Computed values

Crystal & System & Functional & Remark & Result \\
\hline
SiH₄ adspecies on the Si-terminated (011) surface of PtSi (cell axes b < a < c) & - & optB88-vdW//rev-vdW-DF2 & the same calculation in rev-vdW-DF2 missed its lab check & adsorption energy (negative if bound) -0.28 eV \\
HCl on clean Ge(111)-(2×2) with adatoms and rest atoms & coverage 0.60 × 10¹⁴ cm⁻², molecular state & r2SCAN+rVV10 & this method missed its lab check & adsorption energy (negative if bound) -0.31 eV \\
C₂H₂ on CO/Rh(111) at a precoverage of 6.0 CO/nm² & A = 1.01 nm² & optB88-vdW//rev-vdW-DF2 & the same calculation in rev-vdW-DF2 missed its lab check on clean surfaces & adsorption energy (negative if bound) -2.70 eV; change in adsorption energy from the clean surface (positive if weaker) 0.01 eV \\
MgCp2 adsorbed on Si(100)-(2×1), with one NH2 and one H on each dimer, and every NH2 on the same side of the row & coverage 0.85 × 10¹⁴ cm⁻², molecular state & RPBE-D3//r2SCAN+rVV10 & not checked against measurements; partly dissociated, with a bond stretched by over 18% & adsorption energy (negative if bound) -1.07 eV \\
HfCp2Me2 adsorbed on bare Mo(110) & coverage 0.89 × 10¹⁴ cm⁻², molecular state & rev-vdW-DF2 & the same calculation in r2SCAN+rVV10 missed its lab check; partly dissociated, with a bond stretched by over 18%; at best metastable, as a reacted form is lower in r2SCAN+rVV10 & adsorption energy (negative if bound) -2.45 eV \\
adsorption system of HfF₄ on hydroxylated Al₂O₃(0001) (α phase), 15.3 bridging OH nm^-2 & coverage 0.73 × 10¹⁴ cm⁻², molecular state & RPBE-D3//r2SCAN+rVV10 & not checked against measurements & adsorption energy (negative if bound) -1.75 eV \\
AlMe2Cl adsorbed on Si0.5Ge0.5(100)-(2×1), with one Cl on each dimer atom & coverage 0.82 × 10¹⁴ cm⁻², molecular state & RPBE-D3//r2SCAN+rVV10 & not checked against measurements; one random arrangement of the alloy; counts from the monomer, though the vapour can be largely dimers; at best metastable, as a reacted form is lower in r2SCAN+rVV10 & adsorption energy (negative if bound) -0.30 eV \\
Cr(CO)₆(ads) on surface-fluorinated monoclinic-phase HfO₂(-111) with 18.3 F per 100 Å² & coverage 0.76 × 10¹⁴ cm⁻², molecular state & rev-vdW-DF2//r2SCAN+rVV10 & not checked against measurements; the surface is metastable, as it has a lower form; a bond of the surface opens & adsorption energy (negative if bound) -0.44 eV \\
Hf(NMe2)4 adsorbed on bare rutile TiO2(110) & coverage 0.87 per nm², intact & RPBE-D3//r2SCAN+rVV10 & not checked against measurements; partly dissociated, with a bond stretched by over 18%; the gap nearly closes, so it's sensitive to the cell and method; depends on the slab's thickness; at best metastable, as a reacted form is lower in r2SCAN+rVV10 & adsorption energy (negative if bound) -2.07 eV \\
Ru(Me-amd)2(CO)2 adsorbed on Ru(0001) precovered with 12.6 Si per nm² & 1.59 nm² cell, Me-amd: N,N'-dimethylacetamidinate & RPBE//rev-vdW-DF2 & the same calculation in rev-vdW-DF2 missed its lab check on clean surfaces; the surface itself rearranges; an adsorbed state may be short-lived; the layer has a lower arrangement that the search missed; the search may have missed a lower arrangement of the layer & adsorption energy (negative if bound) 0.45 eV \\
ZnEt2 adsorbed on a free monolayer of WSe2 & coverage 0.66 × 10¹⁴ cm⁻², molecular state & RPBE-D3//r2SCAN+rVV10 & not checked against measurements & adsorption energy (negative if bound) -0.65 eV \\
Al(CH₃O)Cl₂ surface species on an Al₃Ta(110) slab with aluminum termination & - & optB88-vdW//rev-vdW-DF2 & the same calculation in rev-vdW-DF2 missed its lab check & adsorption energy (negative if bound) -2.84 eV; formation energy (against Al(s), CH4(g), H2O(g), HCl(g) and H2(g)) -4.80 eV \\
SiH4 adsorbed on α-cristobalite SiO2(101) with 4.9 Si-H per nm² & coverage 0.61 per nm², intact & ωB97M-V//r2SCAN+rVV10 & not checked against measurements & adsorption energy (negative if bound) -0.21 eV \\
octafluorocyclobutane adsorbed on β-Si3N4(0001) with 6.0 NH2 and 6.0 NH per nm² & coverage 0.67 × 10¹⁴ cm⁻², molecular state & rev-vdW-DF2//r2SCAN+rVV10 & not checked against measurements & adsorption energy (negative if bound) -0.18 eV \\
AlHCl₂/Ir(111) adsorption system & - & RPBE//rev-vdW-DF2 & the same calculation in rev-vdW-DF2 missed its lab check; a bond is so stretched that an adsorbate may be little more than its pieces & adsorption energy (negative if bound) -2.15 eV; formation energy (against Al(s), HCl(g) and H2(g)) -3.77 eV \\
C₂H₄/θ-CuAl₂(001) (Al termination, C₂H₅ precoverage 4.1 nm⁻²) & A = 1.46 nm² & RPBE//rev-vdW-DF2 & the same calculation in rev-vdW-DF2 missed its lab check on clean surfaces; the surface itself rearranges & adsorption energy (negative if bound) -0.20 eV; change in adsorption energy from the clean surface (positive if weaker) 0.49 eV \\